Simulation summary

- Ca3Zn4 in Immm, (010) surface, 8.8-Å-thick slab: GGA-PBEsol surface energy 0.90 J/m²
- UGe3 in Pm-3m, (111) surface, 7.2 Å film: r²SCAN surface energy 1.19 J/m²
- Co3NiCu2 in P-6m2, (11-20) surface, 7.4-Å-thick slab: HSE06 (remark: doubtful: it includes the strain energy of another functional's geometry) surface energy 1.42 J/m²
- Sc3Pt4In in R-3m, (10-10) surface, 6.6-Å-thick slab: vdW-DF3-opt2 (remark: doubtful: it includes the strain energy of another functional's geometry) surface energy 1.57 J/m²
- Sr4Ag in Fdd2, (010) surface, 3.8-Å-thick slab: HSE06 (remark: doubtful: it includes the strain energy of another functional's geometry) surface energy 0.50 J/m²
- Cd2OS in Cm, (010) surface, 3.9 Å film: HSE06 surface energy 0.37 J/m²
- barite (barium sulfate), (100) surface, 4.4-Å-thick slab: HSE06 surface energy 0.36 J/m²
- TaCo2NiSi5 in P3m1, (11-20) surface, 3.8-Å-thick slab: PET-OMat-S (machine-learned potential) surface energy 1.75 J/m²